Computed values

| Crystal | Symmetry | Case | Method | Remark | Highest-frequency Γ mode without LO–TO splitting [cm⁻¹] |
|---|---|---|---|---|---|
| Mg₅InZn | P4/mmm | - | PBEsol | without LO-TO splitting | 252 |
| MnAl | Pm3̄m | (111) biaxial strain, ε = +1% | SevenNet-l3i5 (machine-learned potential) | without LO-TO splitting | 306 |
| FeRh₂In | P4/mmm | - | r2SCAN | without LO-TO splitting | 248 |
| Sc₂NbZn | P4/mmm | (100) biaxial strain, ε = -3.6% | PET-OMat-S (machine-learned potential) | without LO-TO splitting | 241 |
| In₄GaP₄As | I4̄m2 | external pressure of 1 GPa | PBEsol | without LO-TO splitting | 339 |
| Mg₃BeSTe₃ | R3m | - | PBEsol | without LO-TO splitting | 439 |
| PtNiGeSi | Pmc2₁ | - | PBEsol | without LO-TO splitting | 392 |
| CuAl2-type FeGe₂ | - | -0.8% axial strain in the [001] direction | PBEsol | without LO-TO splitting | 315 |
| FrRb₂I₂Br | Cm | - | PBEsol | without LO-TO splitting | 94 |
| Cu₂SnO₃ | Imm2 | - | PET-MAD-S 1.6 (machine-learned potential) | without LO-TO splitting | 616 |
| InGa3As4 | I-42m | at 3 GPa | PBEsol | without LO-TO splitting | 280 |
| HfTiAg | P4/nmm | - | PET-OMAD-S (machine-learned potential) | without LO-TO splitting | 269 |
| B₃N₂P | I4̄m2 | - | r2SCAN | without LO-TO splitting | 1050 |
| Sc3AlSi2 | Immm | +2.25% shear strain between [100] and [010] | SevenNet-0 (machine-learned potential) | without LO-TO splitting | 323 |
| V₂In | I4/mmm | under biaxial strain of -3% in the (001) plane, other dimensions fixed | N12 | without LO-TO splitting | 311 |
| ZrVAl₂ | P4/mmm | - | MACE-MPA-0 (machine-learned potential) | without LO-TO splitting | 290 |